Simulation summary

zincblende GaAs, complex of a vacancy on the Ga sublattice and a B atom occupying a Ga lattice site, charge 0, spin 3/2, about Cs symmetry, nucleus: As with 1 B at 2.13 Å and 2 Ga at 2.49 to 2.50 Å, with the most spin; HSE06 (remark: the ground state is unsure); ⁷⁵As NQCC 81.3 MHz; asymmetry parameter η 0.30; net unpaired spin inside the atomic Voronoi polyhedron 0.581 electrons; s contribution to the site's PAW-sphere spin magnetisation 0.016 electrons; p-projected spin magnetization within the atom's PAW sphere 0.292 electrons